ThNa<sub>2</sub>Rb<sub>2</sub>O<sub>4</sub> in C2/m, No. 12, neutral interstitial H atom, relative to the pure elements, supercell of 27 atoms by DFT (r2SCAN) -> E<sub>form</sub> 0.92 eV
MgPd2Ga in Fm-3m, (110) surface, 6.5 Å film by BLYP -> DOS within ~0.2 eV of E<sub>F</sub> 0.428 states/eV per atom
Ti<sub>2</sub>HfTe<sub>3</sub> in P-62c, No. 190 by DFT (r2SCAN) -> calculated electronic band gap 0.00 eV
linzhiite (FeSi<sub>2</sub>) by PBEsol+SOC -> DOS within ~0.4 eV of E<sub>F</sub> 0.419 states/eV per atom
CoCdC<sub>2</sub>O<sub>6</sub> in R-3, No. 148, neutral interstitial F atom, relative to the pure elements, supercell of 40 atoms by DFT (r2SCAN) (remark: doubtful) -> E<sub>form</sub> -0.22 eV
Ni<sub>3</sub>Co<sub>4</sub>(100) slab in Immm, No. 71, 4.9 Å slab by DFT (PBEsol) -> vacuum work function 4.58 eV
Cu<sub>4</sub>Ag<sub>2</sub>Ni(11-20) slab in R3m, No. 160, 4.0 Å slab by DFT (r2SCAN) -> average nearest-neighbor distance ⟨d<sub>NN</sub>⟩ 2.458 Å, extent of the slab's atomic coordinates along the surface normal 3.006 Å, shortest nearest-neighbor distance 2.218 Å
CoTi(001) slab in Cmcm, No. 63, 6.0 Å slab by hybrid DFT (HSE06) (remark: doubtful: it includes the strain energy of another functional's geometry) -> surface energy σ 2.62 J m⁻²